Relaxed structures from a DFT study of these cases:
- a 2-atom Mg cluster on bare MgO(100)
- a single Mg adatom on bare MgO(100)
- a 3-atom Mg cluster on bare MgO(100)
- a 4-atom Mg cluster on bare MgO(100)
- a 5-atom Mg cluster on bare MgO(100)
- a 6-atom Mg cluster on bare MgO(100)

They can include metastable forms and reference structures, such as a clean host or a free molecule. Learned potentials proposed many of the starting structures, and made any amorphous part.

A slab (Mg49O48), relaxed in r2SCAN+rVV10 with the first 32 atoms held:
97
Lattice="11.8655 0 0 0 11.8655 0 0 0 22.7" pbc="T T F"
O 1.465 1.476 2
O 4.431 1.476 2
O 7.398 1.476 2
O 10.364 1.476 2
Mg 2.948 2.96 2.04
Mg 5.915 2.96 2.04
Mg 8.881 2.96 2.04
Mg 11.847 2.96 2.04
O 1.465 4.443 2
O 4.431 4.443 2
O 7.398 4.443 2
O 10.364 4.443 2
Mg 2.948 5.926 2.04
Mg 5.915 5.926 2.04
Mg 8.881 5.926 2.04
Mg 11.847 5.926 2.04
O 1.465 7.409 2
O 4.431 7.409 2
O 7.398 7.409 2
O 10.364 7.409 2
Mg 2.948 8.892 2.04
Mg 5.915 8.892 2.04
Mg 8.881 8.892 2.04
Mg 11.847 8.892 2.04
O 1.465 10.376 2
O 4.431 10.376 2
O 7.398 10.376 2
O 10.364 10.376 2
Mg 2.948 11.859 2.04
Mg 5.915 11.859 2.04
Mg 8.881 11.859 2.04
Mg 11.847 11.859 2.04
Mg 1.465 1.476 4.119
Mg 4.433 1.476 4.12
Mg 7.398 1.476 4.119
Mg 10.363 1.476 4.12
O 2.95 2.961 4.118
O 5.916 2.959 4.118
O 8.88 2.959 4.118
O 11.846 2.961 4.118
Mg 1.465 4.439 4.125
Mg 4.436 4.438 4.119
Mg 7.398 4.442 4.121
Mg 10.36 4.438 4.119
O 2.938 5.936 4.136
O 5.914 5.925 4.118
O 8.882 5.925 4.118
O 11.858 5.936 4.136
Mg 1.465 7.409 4.107
Mg 4.435 7.409 4.125
Mg 7.398 7.409 4.12
Mg 10.361 7.409 4.125
O 2.938 8.882 4.135
O 5.914 8.894 4.117
O 8.882 8.894 4.118
O 11.857 8.882 4.135
Mg 1.465 10.379 4.125
Mg 4.436 10.38 4.119
Mg 7.398 10.377 4.12
Mg 10.36 10.38 4.119
O 2.95 11.858 4.118
O 5.916 11.86 4.118
O 8.88 11.86 4.118
O 11.846 11.858 4.118
Mg 2.948 0.001 6.205
Mg 11.847 0.001 6.205
O 1.465 1.476 6.234
O 4.431 1.476 6.236
O 7.398 1.476 6.237
O 10.364 1.476 6.236
Mg 2.948 2.952 6.205
Mg 5.917 2.957 6.203
Mg 8.879 2.957 6.204
Mg 11.847 2.952 6.205
O 1.465 4.439 6.225
O 4.44 4.434 6.23
O 7.398 4.443 6.236
O 10.355 4.434 6.23
Mg 2.988 5.886 6.215
Mg 5.922 5.926 6.205
Mg 8.874 5.926 6.205
Mg 11.807 5.886 6.215
O 4.435 7.409 6.225
O 7.398 7.409 6.234
O 10.361 7.409 6.225
Mg 2.988 8.933 6.215
Mg 5.922 8.892 6.205
Mg 8.874 8.892 6.205
Mg 11.807 8.933 6.215
O 1.465 10.379 6.225
O 4.44 10.384 6.23
O 7.398 10.376 6.236
O 10.355 10.384 6.23
Mg 5.917 11.861 6.203
Mg 8.879 11.861 6.203
O 1.465 7.409 6.44
Mg 1.466 7.41 8.526

A slab (Mg49O48), relaxed in PBEsol with the first 32 atoms held:
97
Lattice="11.8655 0 0 0 11.8655 0 0 0 22.7" pbc="T T F"
O 1.465 1.476 2
O 4.431 1.476 2
O 7.398 1.476 2
O 10.364 1.476 2
Mg 2.948 2.96 2.04
Mg 5.915 2.96 2.04
Mg 8.881 2.96 2.04
Mg 11.847 2.96 2.04
O 1.465 4.443 2
O 4.431 4.443 2
O 7.398 4.443 2
O 10.364 4.443 2
Mg 2.948 5.926 2.04
Mg 5.915 5.926 2.04
Mg 8.881 5.926 2.04
Mg 11.847 5.926 2.04
O 1.465 7.409 2
O 4.431 7.409 2
O 7.398 7.409 2
O 10.364 7.409 2
Mg 2.948 8.892 2.04
Mg 5.915 8.892 2.04
Mg 8.881 8.892 2.04
Mg 11.847 8.892 2.04
O 1.465 10.376 2
O 4.431 10.376 2
O 7.398 10.376 2
O 10.364 10.376 2
Mg 2.948 11.859 2.04
Mg 5.915 11.859 2.04
Mg 8.881 11.859 2.04
Mg 11.847 11.859 2.04
Mg 1.465 1.476 4.133
Mg 4.433 1.476 4.134
Mg 7.398 1.476 4.133
Mg 10.363 1.476 4.134
O 2.95 2.96 4.131
O 5.916 2.959 4.131
O 8.88 2.959 4.131
O 11.846 2.96 4.131
Mg 1.465 4.44 4.14
Mg 4.436 4.439 4.133
Mg 7.398 4.442 4.135
Mg 10.36 4.439 4.134
O 2.939 5.935 4.15
O 5.914 5.925 4.131
O 8.882 5.925 4.131
O 11.857 5.935 4.149
Mg 1.465 7.409 4.12
Mg 4.434 7.409 4.14
Mg 7.398 7.409 4.134
Mg 10.361 7.409 4.14
O 2.939 8.883 4.149
O 5.914 8.894 4.131
O 8.882 8.894 4.131
O 11.857 8.883 4.149
Mg 1.465 10.379 4.14
Mg 4.436 10.38 4.133
Mg 7.398 10.377 4.135
Mg 10.36 10.38 4.133
O 2.95 11.858 4.131
O 5.916 11.86 4.131
O 8.88 11.86 4.131
O 11.846 11.858 4.131
Mg 2.949 0.001 6.23
Mg 11.847 0.001 6.23
Mg 2.949 2.952 6.23
Mg 5.917 2.957 6.228
Mg 8.879 2.957 6.228
Mg 11.847 2.952 6.23
Mg 2.987 5.887 6.244
Mg 5.922 5.926 6.23
Mg 8.873 5.926 6.23
Mg 11.808 5.887 6.244
Mg 2.987 8.932 6.244
Mg 5.922 8.893 6.23
Mg 8.873 8.893 6.23
Mg 11.808 8.932 6.244
Mg 5.917 11.861 6.228
Mg 8.879 11.861 6.228
O 1.465 1.476 6.265
O 4.432 1.476 6.267
O 7.398 1.476 6.268
O 10.364 1.476 6.267
O 1.465 4.438 6.257
O 4.441 4.433 6.262
O 7.398 4.442 6.267
O 10.354 4.433 6.262
O 4.437 7.409 6.257
O 7.398 7.409 6.265
O 10.359 7.409 6.257
O 1.465 10.381 6.257
O 4.441 10.385 6.262
O 7.398 10.376 6.267
O 10.354 10.385 6.262
O 1.465 7.409 6.46
Mg 1.465 7.409 8.559

A slab (Mg49O48), relaxed in rev-vdW-DF2 with the first 32 atoms held:
97
Lattice="11.8655 0 0 0 11.8655 0 0 0 22.7" pbc="T T F"
O 1.465 1.476 2
O 4.431 1.476 2
O 7.398 1.476 2
O 10.364 1.476 2
Mg 2.948 2.96 2.04
Mg 5.915 2.96 2.04
Mg 8.881 2.96 2.04
Mg 11.847 2.96 2.04
O 1.465 4.443 2
O 4.431 4.443 2
O 7.398 4.443 2
O 10.364 4.443 2
Mg 2.948 5.926 2.04
Mg 5.915 5.926 2.04
Mg 8.881 5.926 2.04
Mg 11.847 5.926 2.04
O 1.465 7.409 2
O 4.431 7.409 2
O 7.398 7.409 2
O 10.364 7.409 2
Mg 2.948 8.892 2.04
Mg 5.915 8.892 2.04
Mg 8.881 8.892 2.04
Mg 11.847 8.892 2.04
O 1.465 10.376 2
O 4.431 10.376 2
O 7.398 10.376 2
O 10.364 10.376 2
Mg 2.948 11.859 2.04
Mg 5.915 11.859 2.04
Mg 8.881 11.859 2.04
Mg 11.847 11.859 2.04
Mg 1.465 1.476 4.149
Mg 7.398 1.476 4.149
O 2.95 2.96 4.147
O 5.915 2.959 4.148
O 8.88 2.959 4.148
O 11.846 2.96 4.147
Mg 4.435 4.439 4.15
O 5.914 5.925 4.147
O 8.882 5.925 4.148
Mg 1.465 7.409 4.134
Mg 7.398 7.409 4.149
O 5.914 8.894 4.147
O 8.882 8.894 4.147
Mg 4.435 10.379 4.15
Mg 10.361 10.379 4.15
O 2.95 11.858 4.148
O 5.915 11.86 4.148
O 8.88 11.86 4.148
O 11.846 11.858 4.148
Mg 4.433 1.476 4.15
Mg 10.363 1.476 4.15
Mg 1.465 4.44 4.156
Mg 7.398 4.442 4.151
Mg 10.361 4.439 4.15
O 2.938 5.936 4.167
O 11.857 5.936 4.167
Mg 4.434 7.409 4.156
Mg 10.361 7.409 4.156
O 2.938 8.882 4.167
O 11.857 8.882 4.167
Mg 1.465 10.379 4.156
Mg 7.398 10.377 4.15
Mg 2.948 0 6.266
Mg 11.847 0 6.266
O 1.465 1.476 6.295
O 4.431 1.476 6.296
O 7.398 1.476 6.297
O 10.364 1.476 6.296
Mg 2.948 2.953 6.266
Mg 5.917 2.958 6.265
Mg 8.879 2.958 6.265
Mg 11.847 2.953 6.266
O 1.465 4.439 6.283
O 4.44 4.434 6.292
O 7.398 4.443 6.296
O 10.356 4.434 6.292
Mg 2.984 5.89 6.279
Mg 5.921 5.926 6.266
Mg 8.874 5.926 6.266
Mg 11.812 5.89 6.279
O 4.435 7.409 6.283
O 7.398 7.409 6.295
O 10.36 7.409 6.283
Mg 2.984 8.928 6.279
Mg 5.921 8.892 6.266
Mg 8.874 8.892 6.266
Mg 11.812 8.928 6.279
O 1.465 10.379 6.283
O 4.44 10.384 6.292
O 7.398 10.376 6.296
O 10.356 10.384 6.292
Mg 5.917 11.861 6.265
Mg 8.879 11.861 6.265
O 1.465 7.409 6.516
Mg 1.464 7.409 8.653

A slab (Mg50O48), relaxed in r2SCAN+rVV10 with the first 32 atoms held:
98
Lattice="11.8655 0 0 0 11.8655 0 0 0 22.7" pbc="T T F"
O 1.465 1.476 2
O 4.431 1.476 2
O 7.398 1.476 2
O 10.364 1.476 2
Mg 2.948 2.96 2.04
Mg 5.915 2.96 2.04
Mg 8.881 2.96 2.04
Mg 11.847 2.96 2.04
O 1.465 4.443 2
O 4.431 4.443 2
O 7.398 4.443 2
O 10.364 4.443 2
Mg 2.948 5.926 2.04
Mg 5.915 5.926 2.04
Mg 8.881 5.926 2.04
Mg 11.847 5.926 2.04
O 1.465 7.409 2
O 4.431 7.409 2
O 7.398 7.409 2
O 10.364 7.409 2
Mg 2.948 8.892 2.04
Mg 5.915 8.892 2.04
Mg 8.881 8.892 2.04
Mg 11.847 8.892 2.04
O 1.465 10.376 2
O 4.431 10.376 2
O 7.398 10.376 2
O 10.364 10.376 2
Mg 2.948 11.859 2.04
Mg 5.915 11.859 2.04
Mg 8.881 11.859 2.04
Mg 11.847 11.859 2.04
Mg 1.46 1.47 4.116
Mg 4.433 1.474 4.123
Mg 7.399 1.474 4.12
Mg 10.362 1.474 4.119
O 2.958 2.97 4.128
O 5.904 2.97 4.134
O 8.878 2.958 4.114
O 11.845 2.958 4.112
Mg 1.459 4.436 4.121
Mg 4.436 4.438 4.109
Mg 7.399 4.441 4.124
Mg 10.358 4.438 4.117
O 2.948 5.926 4.137
O 5.905 5.917 4.128
O 8.881 5.926 4.113
O 11.857 5.935 4.128
Mg 1.461 7.414 4.11
Mg 4.438 7.416 4.121
Mg 7.404 7.414 4.117
Mg 10.362 7.411 4.124
O 2.939 8.882 4.128
O 5.917 8.894 4.111
O 8.883 8.895 4.113
O 11.857 8.882 4.134
Mg 1.463 10.377 4.123
Mg 4.436 10.381 4.116
Mg 7.4 10.378 4.119
Mg 10.362 10.377 4.12
O 2.948 11.858 4.113
O 5.917 11.861 4.114
O 8.881 11.858 4.115
O 11.845 11.856 4.114
O 1.455 1.468 6.225
O 4.428 1.474 6.217
O 7.404 1.47 6.229
O 10.363 1.475 6.23
Mg 2.91 2.917 6.211
Mg 5.944 2.93 6.232
Mg 8.882 2.957 6.204
Mg 11.838 2.95 6.201
O 1.455 4.433 6.201
O 7.4 4.445 6.217
O 10.354 4.432 6.225
Mg 2.948 5.926 6.194
Mg 8.881 5.926 6.205
Mg 11.804 5.888 6.211
Mg 5.957 5.963 6.211
O 4.441 7.419 6.202
O 7.407 7.419 6.225
O 10.361 7.407 6.217
Mg 2.986 8.936 6.21
Mg 5.924 8.901 6.201
Mg 8.88 8.895 6.204
Mg 11.817 8.923 6.232
O 1.467 10.378 6.217
O 4.442 10.385 6.225
O 7.399 10.377 6.231
O 10.357 10.382 6.229
Mg 2.948 11.859 6.205
Mg 5.917 11.858 6.204
Mg 8.881 11.859 6.203
Mg 11.845 11.86 6.204
O 4.426 4.448 6.397
O 1.471 7.404 6.397
Mg 4.325 4.55 8.553
Mg 1.572 7.302 8.552

A slab (Mg50O48), relaxed in r2SCAN+rVV10 with the first 32 atoms held:
98
Lattice="11.8655 0 0 0 11.8655 0 0 0 22.7" pbc="T T F"
O 1.465 1.476 2
O 4.431 1.476 2
O 7.398 1.476 2
O 10.364 1.476 2
Mg 2.948 2.96 2.04
Mg 5.915 2.96 2.04
Mg 8.881 2.96 2.04
Mg 11.847 2.96 2.04
O 1.465 4.443 2
O 4.431 4.443 2
O 7.398 4.443 2
O 10.364 4.443 2
Mg 2.948 5.926 2.04
Mg 5.915 5.926 2.04
Mg 8.881 5.926 2.04
Mg 11.847 5.926 2.04
O 1.465 7.409 2
O 4.431 7.409 2
O 7.398 7.409 2
O 10.364 7.409 2
Mg 2.948 8.892 2.04
Mg 5.915 8.892 2.04
Mg 8.881 8.892 2.04
Mg 11.847 8.892 2.04
O 1.465 10.376 2
O 4.431 10.376 2
O 7.398 10.376 2
O 10.364 10.376 2
Mg 2.948 11.859 2.04
Mg 5.915 11.859 2.04
Mg 8.881 11.859 2.04
Mg 11.847 11.859 2.04
Mg 1.465 1.472 4.118
Mg 4.437 1.471 4.116
Mg 7.398 1.475 4.119
Mg 10.359 1.471 4.117
O 2.942 2.971 4.13
O 5.915 2.959 4.115
O 8.881 2.959 4.115
O 11.854 2.971 4.13
Mg 1.465 4.436 4.121
Mg 4.438 4.437 4.122
Mg 7.398 4.441 4.118
Mg 10.358 4.437 4.123
O 0.001 5.926 4.149
O 2.928 5.926 4.149
O 5.912 5.926 4.116
O 8.883 5.926 4.116
Mg 1.465 7.416 4.121
Mg 4.437 7.415 4.122
Mg 7.398 7.411 4.118
Mg 10.358 7.415 4.122
O 2.942 8.881 4.13
O 5.915 8.893 4.115
O 8.88 8.893 4.115
O 11.854 8.881 4.13
Mg 1.465 10.38 4.119
Mg 4.437 10.381 4.117
Mg 7.398 10.377 4.119
Mg 10.359 10.381 4.117
O 2.953 11.859 4.11
O 5.918 11.859 4.114
O 8.878 11.859 4.114
O 11.842 11.859 4.11
O 1.465 1.468 6.202
O 4.442 1.467 6.223
O 7.398 1.477 6.233
O 10.353 1.467 6.223
Mg 2.985 2.906 6.217
Mg 11.811 2.906 6.219
Mg 5.923 2.956 6.205
Mg 8.873 2.956 6.206
O 4.441 4.437 6.221
O 7.398 4.443 6.232
O 10.354 4.438 6.221
Mg 3.02 5.926 6.219
Mg 5.929 5.926 6.204
Mg 8.866 5.926 6.204
Mg 11.775 5.926 6.218
O 4.441 7.414 6.221
O 7.398 7.409 6.232
O 10.354 7.415 6.221
Mg 2.984 8.945 6.218
Mg 5.922 8.896 6.205
Mg 8.873 8.896 6.206
Mg 11.811 8.945 6.219
O 1.465 10.384 6.202
O 4.442 10.385 6.223
O 7.398 10.375 6.233
O 10.353 10.385 6.223
Mg 2.947 11.859 6.205
Mg 5.918 11.859 6.203
Mg 8.877 11.859 6.203
Mg 11.849 11.859 6.205
O 1.465 4.436 6.388
O 1.465 7.417 6.387
Mg 1.462 4.33 8.517
Mg 1.464 7.517 8.516

A slab (Mg50O48), relaxed in r2SCAN+rVV10 with the first 32 atoms held:
98
Lattice="11.8655 0 0 0 11.8655 0 0 0 22.7" pbc="T T F"
O 1.465 1.476 2
O 4.431 1.476 2
O 7.398 1.476 2
O 10.364 1.476 2
Mg 2.948 2.96 2.04
Mg 5.915 2.96 2.04
Mg 8.881 2.96 2.04
Mg 11.847 2.96 2.04
O 1.465 4.443 2
O 4.431 4.443 2
O 7.398 4.443 2
O 10.364 4.443 2
Mg 2.948 5.926 2.04
Mg 5.915 5.926 2.04
Mg 8.881 5.926 2.04
Mg 11.847 5.926 2.04
O 1.465 7.409 2
O 4.431 7.409 2
O 7.398 7.409 2
O 10.364 7.409 2
Mg 2.948 8.892 2.04
Mg 5.915 8.892 2.04
Mg 8.881 8.892 2.04
Mg 11.847 8.892 2.04
O 1.465 10.376 2
O 4.431 10.376 2
O 7.398 10.376 2
O 10.364 10.376 2
Mg 2.948 11.859 2.04
Mg 5.915 11.859 2.04
Mg 8.881 11.859 2.04
Mg 11.847 11.859 2.04
O 8.882 0.012 4.15
O 11.836 -0.001 4.131
Mg 1.47 1.476 4.119
Mg 4.426 1.476 4.118
Mg 7.391 1.476 4.123
Mg 10.371 1.476 4.118
O 8.881 2.941 4.15
O 2.948 2.966 4.109
O 5.925 2.954 4.13
O 11.836 2.954 4.13
Mg 1.471 4.448 4.117
Mg 4.426 4.448 4.117
Mg 7.392 4.449 4.123
Mg 10.37 4.449 4.123
O 2.948 5.93 4.114
O 5.914 5.926 4.116
O 8.881 5.923 4.117
O 11.848 5.926 4.116
Mg 1.466 7.409 4.119
Mg 4.43 7.409 4.119
Mg 7.396 7.409 4.119
Mg 10.366 7.409 4.119
O 2.948 8.889 4.114
O 5.914 8.892 4.116
O 8.881 8.895 4.117
O 11.848 8.892 4.116
Mg 1.471 10.37 4.117
Mg 4.426 10.37 4.117
Mg 7.392 10.369 4.123
Mg 10.37 10.369 4.123
O 2.948 11.853 4.109
O 5.925 11.864 4.13
O 1.475 1.476 6.2
O 4.421 1.476 6.199
Mg 0.036 2.996 6.218
Mg 2.949 2.958 6.206
Mg 5.861 2.994 6.219
Mg 8.88 3.03 6.218
O 1.474 4.454 6.223
O 4.422 4.454 6.223
O 7.392 4.452 6.225
O 10.37 4.452 6.225
Mg 2.948 5.93 6.203
Mg 5.91 5.933 6.206
Mg 8.881 5.94 6.205
Mg 11.851 5.934 6.206
O 1.465 7.409 6.234
O 4.432 7.409 6.234
O 7.398 7.409 6.233
O 10.364 7.409 6.233
Mg 2.948 8.889 6.203
Mg 5.91 8.885 6.206
Mg 8.881 8.878 6.205
Mg 11.851 8.884 6.206
O 1.475 10.364 6.223
O 4.422 10.364 6.223
O 7.392 10.366 6.225
O 10.37 10.366 6.225
Mg 0.036 11.823 6.218
Mg 5.861 11.824 6.219
Mg 8.88 11.788 6.218
Mg 2.948 11.86 6.206
O 7.39 1.476 6.381
O 10.372 1.476 6.39
Mg 7.296 1.476 8.528
Mg 10.461 1.477 8.516

A slab (Mg50O48), relaxed in PBEsol with the first 32 atoms held:
98
Lattice="11.8655 0 0 0 11.8655 0 0 0 22.7" pbc="T T F"
O 1.465 1.476 2
O 4.431 1.476 2
O 7.398 1.476 2
O 10.364 1.476 2
Mg 2.948 2.96 2.04
Mg 5.915 2.96 2.04
Mg 8.881 2.96 2.04
Mg 11.847 2.96 2.04
O 1.465 4.443 2
O 4.431 4.443 2
O 7.398 4.443 2
O 10.364 4.443 2
Mg 2.948 5.926 2.04
Mg 5.915 5.926 2.04
Mg 8.881 5.926 2.04
Mg 11.847 5.926 2.04
O 1.465 7.409 2
O 4.431 7.409 2
O 7.398 7.409 2
O 10.364 7.409 2
Mg 2.948 8.892 2.04
Mg 5.915 8.892 2.04
Mg 8.881 8.892 2.04
Mg 11.847 8.892 2.04
O 1.465 10.376 2
O 4.431 10.376 2
O 7.398 10.376 2
O 10.364 10.376 2
Mg 2.948 11.859 2.04
Mg 5.915 11.859 2.04
Mg 8.881 11.859 2.04
Mg 11.847 11.859 2.04
Mg 1.469 1.476 4.135
Mg 4.427 1.476 4.134
Mg 7.391 1.476 4.136
Mg 10.37 1.476 4.133
O 2.948 2.964 4.124
O 5.924 2.954 4.144
O 11.837 2.954 4.145
Mg 1.47 4.448 4.132
Mg 4.427 4.447 4.132
Mg 7.392 4.449 4.137
Mg 10.37 4.449 4.137
O 2.948 5.929 4.127
O 5.914 5.926 4.129
O 8.881 5.924 4.129
O 11.848 5.926 4.129
Mg 1.466 7.409 4.133
Mg 4.43 7.409 4.132
Mg 7.396 7.409 4.133
Mg 10.366 7.409 4.133
O 2.948 8.889 4.127
O 5.913 8.892 4.129
O 8.881 8.894 4.129
O 11.848 8.892 4.129
Mg 1.47 10.371 4.131
Mg 4.426 10.371 4.131
Mg 7.392 10.37 4.137
Mg 10.37 10.37 4.137
O 2.948 11.854 4.124
O 5.924 11.864 4.145
O 11.838 11.864 4.145
O 8.881 0.011 4.163
O 8.881 2.942 4.163
O 1.475 1.476 6.237
O 4.421 1.476 6.237
Mg 0.033 2.996 6.246
Mg 2.948 2.959 6.231
Mg 5.864 2.995 6.246
Mg 8.88 3.03 6.245
Mg 2.948 5.93 6.227
Mg 5.911 5.934 6.231
Mg 8.881 5.941 6.229
Mg 11.851 5.934 6.231
Mg 2.948 8.888 6.227
Mg 5.91 8.884 6.231
Mg 8.881 8.878 6.229
Mg 11.851 8.884 6.231
Mg 0.033 11.823 6.246
Mg 5.864 11.823 6.246
Mg 8.88 11.788 6.245
Mg 2.948 11.86 6.231
O 1.476 4.455 6.254
O 4.421 4.455 6.254
O 7.392 4.455 6.255
O 10.37 4.456 6.255
O 1.465 7.409 6.264
O 4.431 7.409 6.264
O 7.398 7.409 6.263
O 10.364 7.409 6.263
O 1.475 10.364 6.254
O 4.421 10.364 6.254
O 7.392 10.363 6.255
O 10.37 10.363 6.255
O 7.392 1.476 6.407
O 10.37 1.476 6.413
Mg 7.267 1.476 8.562
Mg 10.49 1.476 8.555

A slab (Mg50O48), relaxed in rev-vdW-DF2 with the first 32 atoms held:
98
Lattice="11.8655 0 0 0 11.8655 0 0 0 22.7" pbc="T T F"
O 1.465 1.476 2
O 4.431 1.476 2
O 7.398 1.476 2
O 10.364 1.476 2
Mg 2.948 2.96 2.04
Mg 5.915 2.96 2.04
Mg 8.881 2.96 2.04
Mg 11.847 2.96 2.04
O 1.465 4.443 2
O 4.431 4.443 2
O 7.398 4.443 2
O 10.364 4.443 2
Mg 2.948 5.926 2.04
Mg 5.915 5.926 2.04
Mg 8.881 5.926 2.04
Mg 11.847 5.926 2.04
O 1.465 7.409 2
O 4.431 7.409 2
O 7.398 7.409 2
O 10.364 7.409 2
Mg 2.948 8.892 2.04
Mg 5.915 8.892 2.04
Mg 8.881 8.892 2.04
Mg 11.847 8.892 2.04
O 1.465 10.376 2
O 4.431 10.376 2
O 7.398 10.376 2
O 10.364 10.376 2
Mg 2.948 11.859 2.04
Mg 5.915 11.859 2.04
Mg 8.881 11.859 2.04
Mg 11.847 11.859 2.04
Mg 7.391 1.476 4.149
Mg 10.37 1.476 4.148
O 2.948 2.964 4.14
Mg 1.469 4.447 4.148
Mg 4.427 4.447 4.148
O 2.948 5.929 4.144
O 5.914 5.926 4.145
O 8.881 5.924 4.146
O 11.848 5.926 4.146
Mg 1.466 7.409 4.149
Mg 4.43 7.409 4.149
Mg 7.396 7.409 4.149
Mg 10.366 7.409 4.149
O 2.948 8.889 4.144
O 5.914 8.892 4.145
O 8.881 8.894 4.145
O 11.848 8.892 4.145
Mg 1.469 10.371 4.148
Mg 4.427 10.371 4.148
O 2.948 11.854 4.14
O 5.925 -0.001 4.161
O 8.881 0.012 4.182
O 11.837 -0.001 4.161
Mg 1.469 1.476 4.151
Mg 4.427 1.476 4.151
O 8.881 2.941 4.182
O 5.925 2.954 4.161
O 11.837 2.954 4.161
Mg 7.393 4.448 4.154
Mg 10.369 4.448 4.154
Mg 7.393 10.37 4.153
Mg 10.368 10.37 4.154
O 1.472 1.476 6.266
O 4.424 1.476 6.266
Mg 0.028 2.993 6.28
Mg 2.948 2.958 6.267
Mg 5.868 2.993 6.279
Mg 8.88 3.021 6.279
O 1.474 4.453 6.284
O 4.423 4.453 6.284
O 7.393 4.452 6.283
O 10.369 4.452 6.283
Mg 2.948 5.93 6.264
Mg 5.911 5.933 6.267
Mg 8.881 5.938 6.265
Mg 11.85 5.933 6.267
O 1.465 7.409 6.294
O 4.432 7.409 6.294
O 7.398 7.409 6.293
O 10.364 7.409 6.293
Mg 2.948 8.889 6.264
Mg 5.911 8.885 6.267
Mg 8.881 8.88 6.265
Mg 11.85 8.885 6.267
O 1.474 10.365 6.284
O 4.423 10.365 6.284
O 7.393 10.366 6.283
O 10.369 10.366 6.283
Mg 0.028 11.825 6.28
Mg 5.868 11.826 6.279
Mg 8.88 11.797 6.279
Mg 2.948 11.86 6.267
O 7.392 1.476 6.456
O 10.37 1.476 6.461
Mg 7.232 1.476 8.665
Mg 10.525 1.476 8.66

A slab (Mg51O48), relaxed in r2SCAN+rVV10 with the first 32 atoms held:
99
Lattice="11.8655 0 0 0 11.8655 0 0 0 22.7" pbc="T T F"
O 1.465 1.476 2
O 4.431 1.476 2
O 7.398 1.476 2
O 10.364 1.476 2
Mg 2.948 2.96 2.04
Mg 5.915 2.96 2.04
Mg 8.881 2.96 2.04
Mg 11.847 2.96 2.04
O 1.465 4.443 2
O 4.431 4.443 2
O 7.398 4.443 2
O 10.364 4.443 2
Mg 2.948 5.926 2.04
Mg 5.915 5.926 2.04
Mg 8.881 5.926 2.04
Mg 11.847 5.926 2.04
O 1.465 7.409 2
O 4.431 7.409 2
O 7.398 7.409 2
O 10.364 7.409 2
Mg 2.948 8.892 2.04
Mg 5.915 8.892 2.04
Mg 8.881 8.892 2.04
Mg 11.847 8.892 2.04
O 1.465 10.376 2
O 4.431 10.376 2
O 7.398 10.376 2
O 10.364 10.376 2
Mg 2.948 11.859 2.04
Mg 5.915 11.859 2.04
Mg 8.881 11.859 2.04
Mg 11.847 11.859 2.04
Mg 1.46 1.467 4.116
Mg 4.436 1.467 4.116
Mg 7.402 1.47 4.116
Mg 10.36 1.47 4.116
O 2.948 2.983 4.144
O 5.904 2.968 4.128
O 8.881 2.957 4.11
O 11.858 2.969 4.128
Mg 1.461 4.443 4.118
Mg 4.436 4.443 4.118
Mg 7.402 4.441 4.119
Mg 10.36 4.441 4.119
O 5.905 5.918 4.127
O 8.881 5.929 4.11
O 11.858 5.918 4.127
Mg 1.462 7.417 4.12
Mg 4.434 7.417 4.12
Mg 7.403 7.416 4.114
Mg 10.358 7.416 4.114
O 2.948 8.89 4.111
O 5.917 8.892 4.11
O 8.881 8.895 4.11
O 11.845 8.892 4.111
Mg 1.464 10.376 4.116
Mg 4.432 10.377 4.116
Mg 7.399 10.377 4.116
Mg 10.363 10.377 4.116
O 2.948 11.86 4.111
O 5.918 11.858 4.111
O 8.881 11.856 4.111
O 11.844 11.858 4.111
O 2.948 5.905 4.154
O 1.457 1.464 6.195
O 4.44 1.464 6.195
O 7.407 1.467 6.22
O 10.355 1.467 6.22
Mg 2.948 2.879 6.208
Mg 5.96 2.918 6.213
Mg 11.801 2.918 6.213
Mg 8.881 2.959 6.202
O 7.403 4.443 6.212
O 10.359 4.444 6.212
Mg 8.881 5.926 6.2
Mg 2.949 6.009 6.238
Mg 5.965 5.967 6.199
Mg 11.798 5.967 6.199
O 1.454 7.423 6.211
O 4.442 7.423 6.211
O 7.408 7.419 6.22
O 10.354 7.419 6.22
Mg 2.948 8.91 6.201
Mg 5.917 8.903 6.199
Mg 8.881 8.898 6.196
Mg 11.845 8.903 6.199
O 1.464 10.374 6.223
O 4.433 10.374 6.223
O 7.398 10.376 6.228
O 10.364 10.375 6.228
Mg 2.949 11.843 6.21
Mg 5.916 11.85 6.203
Mg 8.881 11.855 6.198
Mg 11.847 11.85 6.203
O 1.45 4.439 6.397
O 4.447 4.44 6.396
Mg 1.405 4.492 8.52
Mg 4.493 4.496 8.522
Mg 2.957 1.927 9.462
